Computed values

monoclinic LiFeS2 (lithium iron sulfide) (C2/m) by vdW-DF-cx (remark: not the ground state) => largest on-site spin moment 1.036 μ_B
NaCr4AgO8 (Pmmn) by r2SCAN meta-GGA => largest on-site spin moment 2.730 μ_B
triclinic HgV2P4O14 (P-1) by PBE+U => largest on-site spin moment 1.890 μ_B
Sr3MnRhO6 (C2/c) by PBE+U => largest on-site spin moment 4.010 μ_B
NiO8F2, sheet by GGA-PBE => largest on-site spin moment 1.379 μ_B
NaTlMnO2 (P21/c) by PBE+U => largest on-site spin moment 4.500 μ_B
rhombohedral BiFeO3 (bismuth iron oxide) (R3c) by HSE06 hybrid DFT (remark: not the ground state) => largest on-site spin moment 4.255 μ_B [measured: ordered moment 3.7 μB (perovskite, for Fe, neutron diffraction)]
Ca2Cr2O5 (Pbam), +2% biaxial strain in the (001) plane by r2SCAN meta-GGA (remark: not the ground state) => largest on-site spin moment 2.304 μ_B, avg. in-plane stress (+ = tension) 3.831 GPa